First-principles data

1. W (110), bare, reaction [C4H9S]* + Ru(EtCp)2 → EtCp* + [C4H9S]Ru(EtCp) (Ru(EtCp)2 = bis(ethylcyclopentadienyl)ruthenium) at a full inhibitor layer of butanethiol (bound by BuSH → C4H9S* + ½ H2; 6.1 per nm²), less one molecule per cell,, 1.48 nm² cell: optB88-vdW//r2SCAN+rVV10 (remark: not checked against measurements; from a constrained structure, not a true saddle; the reference layer relaxed to a lower form) transition-state energy (relative to the separated reactants) 5.60 eV, activation barrier (from the adsorbed state) 6.39 eV
2. Ru (10-10), bare, reaction [C6H6N]* + MoCl5 → Cl* + [C6H6N]MoCl4* at a full inhibitor layer of aniline (bound by aniline → C6H6N* + ½ H2; 3.3 per nm²), 0.92 nm² cell: rev-vdW-DF2//r2SCAN+rVV10 (remark: not checked against measurements; its electronic state is in doubt; r2SCAN+rVV10's magnetism here may be an artefact) transition-state energy (relative to the separated reactants) -0.95 eV, reaction energy (from the separated reactants to the adsorbed products) -1.38 eV
3. bare (100) face of TiN, reaction Ru(EtCp)(NC4H4) → C11H12NRu* + H* (by C-H scission, on the surface's metal atoms; Ru(EtCp)(NC4H4) = (ethylcyclopentadienyl)(pyrrolyl)ruthenium) at a full inhibitor layer of bis(dimethylamino)dimethylsilane (bound by SiMe2(NMe2)2 → SiC4H12N* + C2H6N*; 1.1 per nm²), less one molecule per cell,, 1.78 nm² cell: r2SCAN+rVV10 (remark: not checked against measurements) transition-state energy (relative to the separated reactants) -0.81 eV, activation barrier (from the adsorbed state) 1.83 eV, shift of the transition-state energy by the inhibitor (inhibited less uninhibited surface, each at its best site) -0.29 eV
4. dried amorphous SiO2, with strained, exposed Si and 1.4 free OH per nm², reaction O-H* + Hf(NMe2)4 → O-Hf(NMe2)3* + HNMe2 (Hf(NMe2)4 = tetrakis(dimethylamido)hafnium) at a full inhibitor layer of aniline (bound by aniline → C6H6N* + H*; 1.4 per nm²), 1.45 nm² cell: optB88-vdW//r2SCAN+rVV10 (remark: not checked against measurements; from a constrained structure, not a true saddle; one patch of a glass that a learned potential made; the slab has a lower form) transition-state energy (relative to the separated reactants) -1.36 eV, activation barrier (from the adsorbed state) 0.73 eV
5. bare Cu(111), reaction Ru(EtCp)2 → C14H17Ru* + H* (by C-H scission; Ru(EtCp)2 = bis(ethylcyclopentadienyl)ruthenium) at a full inhibitor layer of imidazole (bound by imidazole → C3H3N2* + ½ H2; 6.1 per nm²), less one molecule per cell,, 1.48 nm² cell: rev-vdW-DF2//r2SCAN+rVV10 (remark: not checked against measurements) transition-state energy (relative to the separated reactants) 1.69 eV, activation barrier (from the adsorbed state) 2.30 eV, shift of the transition-state energy by the inhibitor (inhibited less uninhibited surface, each at its best site) 1.35 eV, reaction energy (from the separated reactants to the adsorbed products) 0.79 eV
6. amorphous HfO2 surface with an OH density of 6.7 nm⁻², reaction O-H* + LaCp3 → O-La(C5H5)2* + CpH (LaCp3 = tris(cyclopentadienyl)lanthanum) at a full inhibitor layer of (dimethylamino)trimethylsilane (bound by SiMe3(NMe2) + H* → SiC3H9* + C2H7N; 2.5 per nm²), 1.19 nm² cell: HSE06-D3(BJ)//r2SCAN+rVV10 (remark: not checked against measurements; one patch of a glass that a learned potential made) transition-state energy (relative to the separated reactants) 1.02 eV, activation barrier (from the adsorbed state) 2.26 eV, shift of the transition-state energy by the inhibitor (inhibited less uninhibited surface, each at its best site) 2.36 eV, reaction energy (from the separated reactants to the adsorbed products) 0.62 eV, reaction energy (from the separated reactants to the separated products) -0.30 eV